PET-MAD-S 1.6 (machine-learned potential) predicts that trigonal InAuCuBi(11-20) in P3m1 (4.3 Å thin film) has a surface energy γ of 0.65 J m-2.

PET-OMat-S (machine-learned potential) gives the (110) surface of Ca2Cr3O8 in C2/m (10.2 Å film) a surface energy γ of 0.77 J m-2.

WC gives tetragonal Ba2La4Sb3O2(1 0 1) in I4/mmm (4.8 Å thin film) a surface energy γ of 0.84 J m-2.

PET-OMat-S (machine-learned potential) gives orthorhombic MnCo2Ga8(1 1 0) in Cmmm (19.2 Å thin film) a surface energy γ of 1.01 J m-2.

hybrid DFT (HSE06) predicts that the (001) surface of SrIrIn2 in Cmcm (12.1 Å film) (remark: doubtful: it includes the strain energy of another functional's geometry) has a surface energy γ of 0.92 J m-2.

HISS predicts that the (110) surface of Pd7SnP2 in Fmmm (4.0 Å film) (remark: doubtful: it includes the strain energy of another functional's geometry) has a surface energy γ of 1.11 J m-2.

r2SCAN+SOC gives the (11-20) surface of KCuTe in P-6m2 (11.0 Å film) (remark: doubtful: it includes the strain energy of another functional's geometry) a surface energy γ of 0.38 J m-2.

r2SCAN+D3(BJ)-ATM gives orthorhombic Ti2Rh(0 0 1) in Cmcm (8.7 Å thin film) (remark: doubtful: it includes the strain energy of another functional's geometry) a surface energy γ of 2.30 J m-2.

DFT (r2SCAN) predicts that tetragonal RhGa4(0 0 1) in P-421c (13.0 Å thin film) has a surface energy γ of 1.08 J m-2.

TM predicts that the (100) surface of In5GaSb6 in C2 (20.5 Å film) (remark: doubtful: it includes the strain energy of another functional's geometry) has a surface energy γ of 0.46 J m-2.

DFT-PBEsol predicts that 2H-copper aluminum oxide(10-10) in P63/mmc (4.9 Å thin film) has a surface energy γ of 1.00 J m-2.

DFT (r2SCAN) predicts that cubic ZrCoNiSn(1 1 0) in F-43m (11.0 Å thin film) has a surface energy γ of 1.48 J m-2.

r2SCAN+SOC gives rhombohedral BaMgPdAl(11-20) in R3m (4.5 Å thin film) a surface energy γ of 0.77 J m-2.

hybrid DFT (HSE06) predicts that orthorhombic TaWN2(1 1 0) in Cmc21 (8.1 Å thin film) (remark: doubtful: it includes the strain energy of another functional's geometry) has a surface energy γ of 2.31 J m-2.

DFT (r2SCAN) gives monoclinic YSbS3(0 1 0) in P21/m (10.1 Å thin film) a surface energy γ of 0.44 J m-2.

DFT (r2SCAN) predicts that tetragonal IrRhNi2(1 0 0) in I-4m2 (7.2 Å thin film) has a surface energy γ of 2.75 J m-2.

DFT (r2SCAN) predicts that orthorhombic In2HfO5(0 0 1) in Cmcm (16.1 Å thin film) has a surface energy γ of 1.22 J m-2.

rVV10 gives the (100) surface of LaRhPdP2 in P4/nmm (4.2 Å film) (remark: doubtful: it includes the strain energy of another functional's geometry) a surface energy γ of 1.26 J m-2.

DFT-PBEsol gives tetragonal TiRh5Ga4(1 0 1) in P4/mmm (11.5 Å thin film) a surface energy γ of 2.30 J m-2.

r2SCAN+D3(BJ) predicts that the (10-10) surface of K4ZnSb2 in R-3m (6.9 Å film) has a surface energy γ of 0.50 J m-2.

hybrid DFT (HSE06) gives monoclinic LiAuS2(1 0 0) in C2/m (16.8 Å thin film) a surface energy γ of 0.16 J m-2.

HSE12s predicts that the (11-20) surface of VMoN2 in P-6m2 (8.4 Å film) (remark: doubtful: it includes the strain energy of another functional's geometry) has a surface energy γ of 2.74 J m-2.

DFT (r2SCAN) predicts that monoclinic Ir3Zn7(1 0 0) in C2/m (13.3 Å thin film) has a surface energy γ of 1.83 J m-2.

DFT (r2SCAN) predicts that tetragonal ZnSiSb2(1 1 0) in I-42d (12.8 Å thin film) has a surface energy γ of 0.63 J m-2.